r2SCAN+rVV10 run on unsaturated bond on a Ga atom bonded to three N atoms, close to the interface of SiO2 on the polar faces of GaN, 0.7 Å into the GaN from interface 1, the Ga face, (0001), of GaN against SiO2, total charge 0, reaction: Ga• + NH3 → Ga-NH2 + H (remark: one path at one site in one model; the released atom ends up bonded, not free; not checked against measurements) finished: forward activation energy = 1.28 eV, reverse barrier = 0.06 eV, E_FS − E_IS = 1.22 eV
a mean-field microkinetic model on r2SCAN+rVV10//rev-vdW-DF2 (worse than guessing on published processes) run on thermal ALD of Rh on Rh(111) from RhCl3, then O2, then CH3OH, doses: 10 Pa for 2 s then 100 Pa for 10 s then 100 Pa for 10 s, with 5 s purges (remark: this model missed its lab check; the slab's lower magnetic state isn't used; no growth of Rh, with solid Rh2O3 favoured; that may be false, as this functional puts deposition too far uphill; not yet steady) finished: net Rh growth per cycle at 100 °C = 0.00 atoms/nm²
transition-state theory on ωB97M-V//r2SCAN+rVV10 run on amorphous HfO2 with 6.7 OH per nm², methylsilane adsorbed, 1.19 nm² cell (remark: not checked against measurements; one patch of a glass that a learned potential made) finished: Arrhenius E_des for intact molecular desorption at 250 °C = 0.55 eV, log10(k_des/s⁻¹) for molecular desorption at 150 °C = 9.0, log10(k_des/s⁻¹) for molecular desorption at 250 °C = 10.3, log10(k_des/s⁻¹) for molecular desorption at 350 °C = 11.1, log10(k_des/s⁻¹) for molecular desorption at 450 °C = 11.7
binary-encounter-Bethe (BEB) theory on Hartree-Fock orbitals with an ωB97M-V threshold run on gaseous Sn(OH)3, name: trihydroxotin (remark: not checked against measurements) finished: maximum of the total ionization cross section σ_ion(E) for electron collisions = 8.47 Å², electron impact energy at maximum σ_ion = 87 eV